| Formula | Space group | System | Method | Remark | Result |
|---|---|---|---|---|---|
| bare Rh(111) | - | Si atom (bonded to 4 Br) of intact adsorbed SiBr4, coverage 1.01 per nm² | RPBE ΔSCF on r2SCAN+rVV10 geometries | its lab check passed, but had no case like this; at best metastable, as a reacted form is lower | core-level Si 2p3/2 binding energy (from the Fermi level, calibrated to one measured line) 101.96 eV |
| amorphous InGaZnO4 | - | H atom (neighbours Zn at 1.61 Å (which has 2 O), Zn at 2.00 Å (4 O); nearest O at 2.47 and 2.80 Å) at an O vacancy with one H 2.2 Å away (charge -1; as H on metal; the missing O was bonded to 1 Ga and 2 Zn; the metals nearest to the vacant site are Zn at 1.6 Å, Ga at 1.7 Å, Zn at 1.7 Å, Zn at 2.7 Å and Zn at 3.3 Å) | LAK on r2SCAN geometries | such values missed their lab check, which had only other elements; a learned potential made the glass; it may ionize in a larger cell; metals trap two of the electrons, and in HSE06 such forms are almost never as stable as charge +1 | quadrupole coupling C_Q of ²H 0.069 MHz; field-gradient asymmetry η 0.07 |
| GaAs (F-43m) with Sb on 1.56% of the As sites (3.4×10²⁰ cm⁻³) | - | periodic array of neutral dopants, at the undoped r2SCAN lattice, no spin-orbit coupling | TASK on r2SCAN geometries | not checked against measurements | number of free carriers per dopant in the host's bands 0.00 |
| bare monoclinic HfO2(-111) | - | C atom (in C2F3O2; bonded to 3 F and C) of reacted CF3COOH (split into C2F3O2 (on Hf) and H (on O)), coverage 0.76 per nm² | HSE06 ΔSCF on r2SCAN+rVV10 geometries | not checked against measurements; other products may be lower | core-level C 1s binding-energy shift (relative to C bonded to 3 F and C in gaseous CF3COOH) -1.57 eV |
| zinc-blende InP | F-43m | Cd on In's site next to Si on In's site, charge 0, Cs symmetry, local vibrational mode: the 3rd highest of 8 found about its light atoms | r2SCAN | further local modes may be missing | isotope shift of the harmonic wavenumber (³⁰Si in place of ²⁸Si at the defect's Si) -7.9 cm-1 |
| atomic Cl adsorbed on Al-terminated θ-CuAl2(001) precovered with 6.2 C2H5 per nm² | - | 1.46 nm² cell | r2SCAN+rVV10//rev-vdW-DF2 | the same calculation in rev-vdW-DF2 missed its lab check on clean surfaces; the surface itself rearranges; the layer has a lower arrangement that the search missed | adsorption energy (negative if bound) -3.55 eV; change in adsorption energy from the clean surface (positive if weaker) 0.36 eV |
| single V atom on free-standing monolayer 1H-MoTe₂ with a single Mo vacancy | - | - | RPBE on r2SCAN+rVV10 geometries | not checked against measurements; leaving the opening costs more | barrier to pass through the sheet from its deepest site 6.27 eV |
| Si₃N₄ (amorphous, surface NH₂: 4.3 nm⁻², surface NH: 4.3 nm⁻²) | - | etch step (*N)2(*NH)Si(NH2) + HF(g) + NH3(g) → (*N)2(*NH)SiF + NH3(g) + NH3(g) (HF replacing NH2, with NH3 as the proton's relay), at the Si that starts bonded to N at 1.71, N at 1.71, N at 1.81 and N at 1.85 Å, whose 1.71 Å bond breaks, 1.16 nm² cell | HSE06-D3(BJ)//r2SCAN+rVV10 | r2SCAN+rVV10 missed its lab check on barriers; its edge-sharing tetrahedra may be unusually reactive; one patch of a glass that a learned potential made; one site of one small amorphous model; the surface is metastable, as it has a lower form | transition-state energy (relative to the separated reactants) -0.36 eV; reverse barrier (from the adsorbed products) 1.29 eV |
| transition state in the aqueous cleavage of the Ge-O bond of Ge(GeH3)2(OH)-OGeH3 (a cluster model of germanium's native oxide) by HF with H3O⁺ | - | 3 further explicit waters, etchant at 1 mol/L, its parts already together, direct path with no adduct; at this point: Ge-F forms, Ge-O breaks and 3 H transfers | B3LYP-D4/C-PCM | - | Ge-O distance (bond to the leaving group) 2.036 Å; magnitude of the imaginary frequency 158 cm-1; Ge-F distance (forming bond) 2.345 Å; angle between the forming bond and the bond to the leaving group 176 degrees |
| titanium disilicide | Fddd | argon diffusing interstitially, at rest Ar takes a site of Si and pushes that atom out, with a the shortest axis and c the longest, in the fastest direction, along [001], under 1 bar of Ar, as if the solution stayed dilute and no compound formed | PBEsol + harmonic transition-state theory on rescaled r2SCAN geometries and vibrations | not checked against measurements; the small cell strains the interstitial, raising its energy; the small cell strains the saddle, raising its energy; one saddle of the network is mostly a move of host atoms, with an assumed prefactor; an unconverged hop may be higher; a lower path may have been missed | log10 of the permeability in atoms/(m s) (100 °C) -112.6; log10 of the permeability in atoms/(m s) (400 °C) -55.9; log10 of the permeability in atoms/(m s) (800 °C) -29.6 |
| cobalt aluminide | Pm3̄m | randomly distributed O interstitials, 11.8 per 100 lattice sites, begun with parallel moments | PBEsol | the interstitials may not be on their most stable site; not fully relaxed | typical distance from O to the nearest O 2.53 Å; typical distance from O to the nearest Al 1.83 Å; typical distance from O to the nearest Co 1.88 Å; typical distance from Al to the nearest Al 2.78 Å; typical distance from Al to the nearest Co 2.37 Å; typical distance from Co to the nearest Co 2.66 Å |
| a-InGaO (In:Ga = 1:1) | - | O atom (neighbours Ga at 1.90 Å (which has 4 O), Ga at 1.94 Å (4 O), Ga at 2.03 Å (6 O), In at 2.38 Å (6 O); 3.9 Å from the defect) at an O vacancy (charge +2; the missing O was bonded to 3 Ga; nearest metals Ga at 2.2 Å, Ga at 2.2 Å, Ga at 2.8 Å, Ga at 2.9 Å and Ga at 3.5 Å) | HSE06 ΔSCF on r2SCAN geometries | not checked against measurements; a learned potential made the glass; without the cell's charged background, about 0.2 eV higher per unit of positive charge | core-level O 1s binding-energy shift (relative to its element's mean in the defect-free film) 1.15 eV |
| reaction Cu(hfac)(cod)* → Cu(CF3C(O)CC(CF3)O)(cod)* + H* on Al/Cu-terminated η2-CuAl(001) (axes b < c < a) | - | cod: 1,5-cyclooctadiene, hfac: hexafluoroacetylacetonate | optB88-vdW//rev-vdW-DF2 | this method puts whole depositions too far uphill; an adsorbed state has a lower form, perhaps behind a barrier | reaction energy (each species adsorbed separately) 0.78 eV |
| amorphous Ta2O5 | - | one Ne atom, at one cell's bottleneck, in a ring of 5 Ta and 5 O atoms, centred 1.82 Å from the nearest atom of the undisturbed glass, closest contact Ne to O 2.48 Å | PBE0-D3(BJ) on r2SCAN+rVV10 geometries | not checked against measurements; a learned potential made the glass; the top is approximate, as no saddle converged | barrier to permeation (highest point of the easiest path through the glass, relative to the free gas) 0.60 eV; barrier to diffusion (highest point of the easiest path through the glass, relative to the lowest site) 0.64 eV |
| freestanding monolayer h-BN with Nb substituted at the N site | - | - | HSE06 | - | most stable charge with Fermi level in mid gap 0.00 e; highest stable charge 1 e; lowest stable charge -1 e |
| gaseous BMe(OEt) | - | name: ethoxo(methyl)boron | binary-encounter-Bethe (BEB) theory on Hartree-Fock orbitals with an ωB97M-V threshold | this method missed its lab check | peak total electron-impact ionization cross section 11.6 Å² |
| cubic indium oxide | - | aluminum–molybdenum complex (Al(In)–Mo(In)), charge +1, spin 1, on the In site with 6 O at a mean 2.18 Å and the In site with 6 O at a mean 2.19 Å, about C1 symmetry, nucleus: Mo with 6 O at 2.01 to 2.17 Å, part of the defect and with the most spin | PBEsol on HSE06 geometries | transition-metal guests' couplings missed their lab check; not a gapped ground state in this method; the orbital term is left out, and may be large | isotropic ⁹⁵Mo hyperfine coupling a 45.9 MHz; axial ⁹⁵Mo hyperfine coupling b (A∥ = a + 2b) -9.20 MHz |
| gallium aluminum arsenide Ga₇AlAs₈ | F4̄3m | germanium on the aluminum site (Ge(Al)), an ordered alloy | DD-RSH-CAM | - | distance from the Ge atom to its nearest neighbour, As (charge 0) 2.48 Å; displacement of the Ge atom from the lattice site (charge 0) 0.06 Å |
| elementary step CCHCHCO* + * → CCHCHC* + O* on Pt(111) | - | - | RPBE//rev-vdW-DF2 | not checked against measurements | reaction energy (each species adsorbed separately) 1.40 eV |
| surface reaction Al(CH₃CH(CH₂)CH₃)Cl(ads) → Al(CH₃CH(CH₂)CH₃)(ads) + Cl(ads) on RuAl(110) with Al/Ru termination | - | - | harmonic transition-state theory on RPBE//rev-vdW-DF2 | - | log10 of the forward rate constant in s⁻¹ (200 °C) 12.0; log10 of the forward rate constant in s⁻¹ (300 °C) 12.1; log10 of the forward rate constant in s⁻¹ (400 °C) 12.2; log10 of the backward rate constant in s⁻¹ (300 °C, per site at unit coverages) 11.2 |
| the reaction AlH(CH3)2* → Al(CH3)2* + H* on Al-terminated Al3Ta(110) precovered with 3.6 N(CH3)2 per nm² | - | 1.4 nm² cell | r2SCAN+rVV10//rev-vdW-DF2 | the same calculation in rev-vdW-DF2 missed its lab check on clean surfaces' barriers | activation barrier from the adsorbed reactant 0.50 eV; energy of the transition state relative to the gas-phase reactant -0.83 eV; energy of the transition state less that on the clean surface, both relative to the gas 0.58 eV |
| a-InGaZnO (In:Ga:Zn = 2:3:1) | - | O atom (bonded to 1 In, 1 Ga and 2 Zn at 1.85 to 2.19 Å), defect-free, quenched sample 3 | LAK on r2SCAN geometries | such values missed their lab check; a learned potential made the glass | quadrupole coupling C_Q of ¹⁷O -2.76 MHz |
| hydroxylated (0001) surface of α-Al₂O₃ at a bridging OH coverage of 15.3 nm⁻² | - | band of the C-C stretch of CH3 bonded to C (mixed with the C-C stretch of C bonded to three C and Ru; skeletal bend at Ru bonded to six C and O; the lower in wavenumber of 2 such; one mode per cell) at the reacting site after the step Ru(dmbd)(CO)3 → Ru(dmbd)(CO)2* + CO (dmbd = 2,3-dimethylbutadiene), 1.4 nm² cell | PBEsol | not checked against measurements; the product may have lower forms | infrared intensity (per cell, field normal to the surface) 0.6 km/mol |
| a-InGaZnO (In:Ga:Zn = 1:3:2) | - | O atom (neighbours Ga at 1.91 Å (which has 4 O), Zn at 1.96 Å (4 O), Zn at 2.11 Å (4 O), In at 2.20 Å (5 O); 2.18 Å from the defect) at an O vacancy (charge +2; the missing O was bonded to 3 Ga and 1 Zn; nearest metals Ga at 2.1 Å, Ga at 2.3 Å, Ga at 2.3 Å, Zn at 2.4 Å and Ga at 3.0 Å) | LAK with a full core hole on r2SCAN geometries | such values missed their lab check; a learned potential made the glass | shift of the onset of the O K-edge absorption (relative to the same atom without the defect) 0.03 eV; shift of the centroid of the O K-edge absorption (relative to the same atom without the defect) -0.24 eV |